DFT results

When ICl3 (P-1, #2) (at 2 GPa) is calculated with HISS, the computed smallest direct gap is 3.250 eV.
We ran LAK on CaPt2GaSi (I4mm, #107) and found that its formation energy is -0.89 eV per atom.
We ran PBEsol+D3(BJ) on wurtzite-derived Mg2SbN3 and found that its computed band gap is 1.48 eV.
We ran r²SCAN on FrRbAg2Te2 (C2/m, #12) and found that its volume is 36.8 Å³ per atom.
When Ta4Nb2Mo (Cmmm) is calculated with r²SCAN, the volume is 18.1 Å³ per atom.
We ran HSE06 on WMoO6 (R3m, #160) (-1% uniaxial strain along [0001]) (remark: without LO-TO splitting) and found that its highest zone-center phonon is 1095 cm⁻¹.
We ran r²SCAN+SOC on Na3LuI6 (R3, #146) and found that its volume is 38.4 Å³ per atom.
We ran AM05 on Pt6AuSb (Fm-3m, #225) and found that its density of states within about 0.2 eV of the Fermi level is 0.879 states/eV per atom.
We ran HSE06 on MgYIr2Ga2 (P-3m1, #164) (+2% biaxial strain in the (0001) plane, other dimensions held) (remark: without LO-TO splitting) and found that its highest zone-center phonon is 288 cm⁻¹.
When CoInSn4 (P4/mmm) (on the lattice of CoAuSn4) is calculated with r²SCAN, the computed band gap is 0.00 eV.
We ran PET-MAD-S 1.6 (machine-learned potential) on Pt2AgAu (P2/m, #10) and found that its volume is 16.2 Å³ per atom.
When WRu2Zn (P4/mmm) is calculated with optB86b-vdW, the density of states within about 0.2 eV of the Fermi level is 0.540 states/eV per atom and the mean Fermi velocity is 3.757 10⁵ m/s.
When MoTa2W3 (P2/m, #10) is calculated with r²SCAN+SOC, the volume is 16.4 Å³ per atom.
We ran GGA-PBEsol on Ga5Al3Sb4As4 (Amm2, #38) (-3% uniaxial strain along [100]) and found that its volume is 25.3 Å³ per atom.
When PtPdTl (C2/m, #12) is calculated with optPBE-vdW, the volume is 18.2 Å³ per atom.
We ran GGA-PBEsol on SrTiPt2Ga (I-4m2, #119) and found that its lowest optical phonon at the zone centre (negative if imaginary) is 95.40 cm⁻¹.
When BaCaPH (P63mc) is calculated with PET-OMat-S+D3(BJ) (machine-learned potential), the shear modulus (Hill average) is 16.24 GPa, the Young's modulus (Hill average) is 42.09 GPa, the elastic constant C11 is 65.26 GPa, the elastic constant C12 is 30.16 GPa, the elastic constant C13 is 27.96 GPa and the elastic constant C33 is 32.17 GPa.
When TaRh2Al (P4/mmm, #123) is calculated with HSE06 (remark: doubtful: it includes the strain energy of another functional's geometry), the formation energy is -1.02 eV per atom.
When Mg6TeS5 (P31m) is calculated with r²SCAN, the formation energy is -1.54 eV per atom.
When MnO (Cmc21) is calculated with r²SCAN, the magnetic moment is 0.00 μB per atom.
When CoAl2 (Cmcm, #63) is calculated with LDA (VWN), the computed band gap is 0.00 eV.
When K2NaLuF6 (I4/m, #87) (on the lattice of Rb2NaLuF6) is calculated with HSE06, the computed smallest direct gap is 8.402 eV.
We ran MACE-MPA-0 (machine-learned potential) on Mg2HfS3O (Cm, #8) and found that its shear modulus (Hill average) is 21.36 GPa, its Young's modulus (Hill average) is 52.47 GPa, its Poisson's ratio (Hill average) is 0.228, its longitudinal speed of sound in a polycrystal is 3.995 km/s, its transverse speed of sound in a polycrystal is 2.370 km/s and its elastic Debye temperature is 282.5 K.
We ran HSE06 on HfTa2W3 (Cmm2) and found that its volume is 17.4 Å³ per atom.